Computed values

[rev-vdW-DF2] IrHF5* dissociation to IrF5* + H* at the (111) surface of iridium (remark: this method missed its lab check): reaction barrier measured from the adsorbed reactant = 0.09 eV
[optB88-vdW//rev-vdW-DF2] the reaction CH3CHCH3* → CH3CHCH2* + H* on Al-terminated Al3Ti(110) (remark: the same calculation in rev-vdW-DF2 missed its lab check): reaction barrier measured from the adsorbed reactant = 1.33 eV
[optB88-vdW//rev-vdW-DF2] the reaction Ta(CH3CH(CH2)CH3)F4* → TaF4* + CH3CH(CH2)CH3* on Al-terminated Al3Ta(110) (remark: the same calculation in rev-vdW-DF2 missed its lab check; the barrier may be too low, as DFT didn't follow the whole path): reaction barrier measured from the adsorbed reactant = 0.52 eV
[RPBE//rev-vdW-DF2] CH3NH* → CH2NH* + H* on the Mo/N-terminated β-Mo2N(001) surface: reaction barrier measured from the adsorbed reactant = 0.98 eV
[optB88-vdW//rev-vdW-DF2] reaction RhCp(CO)2* → Rh(CO)2* + (Cp)* on Rh(111) precovered with 10.2 O per nm², 1.57 nm² cell (remark: the same calculation in rev-vdW-DF2 missed its lab check on clean surfaces' barriers; the barrier may be far too high, as the path may not begin at the reactant's lowest pose; DFT didn't follow the whole path): reaction barrier measured from the adsorbed reactant = 2.72 eV, energy of the activated complex relative to the reactant in the gas phase = 0.40 eV
[optB88-vdW//rev-vdW-DF2] Ta(NH)I*-to-Ta(HI)N* step on an ε-TaN(10-11) slab terminated by N atoms (remark: the same calculation in rev-vdW-DF2 missed its lab check; only an estimate, as no saddle converged): reaction barrier measured from the adsorbed reactant = 2.62 eV
[RPBE//rev-vdW-DF2] elementary step CNH* + * → CN* + H* on TaSi2(10-12) with Si termination (remark: the surface itself rearranges; the barrier may be far too high, as the path may not begin at the reactant's lowest pose): reaction barrier measured from the adsorbed reactant = 1.30 eV
[RPBE//rev-vdW-DF2] reaction Cu(cod)* → Cu* + cod* on Cu(111), cod: 1,5-cyclooctadiene (remark: the top lies below the separated reactants or products): reaction barrier measured from the adsorbed reactant = 0.88 eV
[r²SCAN+rVV10//rev-vdW-DF2] CHCCHCHCCH* → CHCCHCHC* + CH* on W(110) (remark: the same calculation in rev-vdW-DF2 missed its lab check): reaction barrier measured from the adsorbed reactant = 0.99 eV, energy of the activated complex relative to the reactant in the gas phase = -8.47 eV
[rev-vdW-DF2] SiI2CH3(ads) → SiICH3(ads) + I(ads) on hexagonal MoSi2(10-11) (Si termination) (remark: this method missed its lab check; the surface itself rearranges): reaction barrier measured from the adsorbed reactant = 0.15 eV
[optB88-vdW//rev-vdW-DF2] Mo(CO)2(NO)* → Mo(CO)(NO)* + CO* on Mo(111) (remark: the same calculation in rev-vdW-DF2 missed its lab check; further bonds break past the saddle): reaction barrier measured from the adsorbed reactant = 0.05 eV
[RPBE//rev-vdW-DF2] the reaction SiHCl* → SiH* + Cl* on Si-terminated tetragonal WSi2(112): reaction barrier measured from the adsorbed reactant = 0.26 eV
[RPBE//rev-vdW-DF2] CH2NH2* dissociation to CH2NH* + H* at the (0001) surface of ruthenium: reaction barrier measured from the adsorbed reactant = 1.14 eV
[RPBE//rev-vdW-DF2] MoF* → Mo* + F* on Si-terminated Mo5Si3(110): reaction barrier measured from the adsorbed reactant = 1.64 eV
[optB88-vdW//rev-vdW-DF2] decomposition of surface-bound SiF3I to SiF3* and I* on Ru/Si-terminated CsCl-type RuSi (110) (remark: the same calculation in rev-vdW-DF2 missed its lab check): reaction barrier measured from the adsorbed reactant = 0.29 eV, energy of the activated complex relative to the reactant in the gas phase = -0.28 eV
[rev-vdW-DF2] elementary step CH3CH2CH2CH3* + * → CH3CH2CH2CH2* + H* on RuAl(100) with Al termination (remark: this method missed its lab check): reaction barrier measured from the adsorbed reactant = 1.45 eV, energy of the activated complex relative to the reactant in the gas phase = 1.08 eV
[r²SCAN+rVV10//rev-vdW-DF2] reaction Al(CH3)2(Cp)* → Al(CH3)2* + (Cp)* on Al-terminated γ-TiAl(110) (remark: the same calculation in rev-vdW-DF2 missed its lab check; only an estimate, as no saddle converged; the slab's lower magnetic state isn't used; further bonds break past the saddle): reaction barrier measured from the adsorbed reactant = 0.37 eV, energy of the activated complex relative to the reactant in the gas phase = -0.92 eV
[rev-vdW-DF2] dissociation of adsorbed C2H2 into adsorbed CHC and H on the Si/Ti-terminated Ti5Si3(0001) surface (remark: this method missed its lab check; the program warned about an electronic state; the barrier may be too low, as DFT didn't follow the whole path): reaction barrier measured from the adsorbed reactant = 1.06 eV, energy of the activated complex relative to the reactant in the gas phase = -3.31 eV
[RPBE//rev-vdW-DF2] the reaction CH3C(CH2)NCHC* → CH3C(CH)NCHC* + H* on Si-terminated CoSi2(111): reaction barrier measured from the adsorbed reactant = 0.24 eV
[rev-vdW-DF2] dissociation of adsorbed AlH(CH3)2 into adsorbed Al(CH3)2 and H on the Al/Ir-terminated IrAl(110) surface (remark: this method missed its lab check; a bond is so stretched that an adsorbate may be little more than its pieces; it probably has a faster way to split): reaction barrier measured from the adsorbed reactant = 0.31 eV
[RPBE//rev-vdW-DF2] surface reaction cyclo[CH2CH2CH2CH2CH2]* → cyclo[CH2CH2CH2CH2CH]* + H* on a θ-CuAl2(001) surface terminated by Al (remark: the reactant is unbound in this method, so this means little): reaction barrier measured from the adsorbed reactant = 1.46 eV
[r²SCAN+rVV10//rev-vdW-DF2] surface decomposition of CH3CH2CH2* to CH3CHCH2* + H* on the Si termination of TiSi2(111) in the C54 phase (remark: the same calculation in rev-vdW-DF2 missed its lab check): reaction barrier measured from the adsorbed reactant = 1.45 eV
[RPBE//rev-vdW-DF2] SiI3CH2CHCH2(ads) → SiI2CH2CHCH2(ads) + I(ads) on Si-terminated PtSi(011) (axes b < a < c) (remark: the barrier may be too low, as DFT didn't follow the whole path): reaction barrier measured from the adsorbed reactant = 0.44 eV, energy of the activated complex relative to the reactant in the gas phase = -0.13 eV
[rev-vdW-DF2] CH2NCH* dissociation to CH2NC* and H* on NiSi(010) with mixed Ni/Si termination (indexed with b < a < c) (remark: this method missed its lab check): reaction barrier measured from the adsorbed reactant = 1.18 eV
[optB88-vdW//rev-vdW-DF2] reaction Al(EtCp)(CH3)2* → Al(CH3)2* + (EtCp)* on Al/Co-terminated CoAl(110) (remark: the same calculation in rev-vdW-DF2 missed its lab check; only an estimate, as no saddle converged): reaction barrier measured from the adsorbed reactant = 0.23 eV, energy of the activated complex relative to the reactant in the gas phase = -2.19 eV
[RPBE//rev-vdW-DF2] the reaction SiBrCl2* → SiCl2* + Br* on Si-terminated Mo3Si(110): reaction barrier measured from the adsorbed reactant = 0.32 eV
[rev-vdW-DF2] reaction SiOCH(CH2N(CH3)2)(CH3)* → dmap* + Si* on Ni(111), dmap: 1-dimethylamino-2-propoxide (remark: this method missed its lab check): reaction barrier measured from the adsorbed reactant = 1.11 eV
[r²SCAN+rVV10//rev-vdW-DF2] the reaction HfHCl* → HfCl* + H* on Hf/N-terminated HfN(100) (remark: the same calculation in rev-vdW-DF2 missed its lab check): reaction barrier measured from the adsorbed reactant = 1.33 eV
[r²SCAN+rVV10//rev-vdW-DF2] dissociation of adsorbed C2H2 into adsorbed CHC and H on the Co/Si-terminated CoSi(100) surface (remark: the same calculation in rev-vdW-DF2 missed its lab check; the slab's lower magnetic state isn't used): reaction barrier measured from the adsorbed reactant = 0.74 eV, energy of the activated complex relative to the reactant in the gas phase = -1.52 eV
[optB88-vdW//rev-vdW-DF2] the reaction TiCp(NH)* → Ti(NH)* + (Cp)* on N/Ti-terminated TiN(100) (remark: the same calculation in rev-vdW-DF2 missed its lab check): reaction barrier measured from the adsorbed reactant = 1.99 eV
[rev-vdW-DF2] elementary step CH3C(CH3)NCHC* + * → CH3C(CH2)NCHC* + H* on NiSi2(111) with Si termination (remark: this method missed its lab check): reaction barrier measured from the adsorbed reactant = 0.57 eV